{"compound": "WMoO₆", "space_group": "No. 11", "system": "P21/m order with 33% unlike pairs", "method": "HSE06 hybrid DFT", "theoretical band gap [eV]": 2.4}